NiPt₃Ge₂Si₂ in Pm (+3% shear strain between [010] and [100]) was studied in r2SCAN meta-GGA, where its theoretical band gap equals 0.0 eV. 2H delafossite GaCuO₂ was studied in HSEsol, where its theoretical band gap equals 2.4 eV. In experiments on GaCuO2 (delafossite), the optical gap is 3.6 eV (direct absorption edge). Within HSE06@PBE, Al3BN4 in Cm is found to have a theoretical band gap of 5.2 eV. TaSbSe5 in Pm was studied in PBE0, where its theoretical band gap equals 0.3 eV.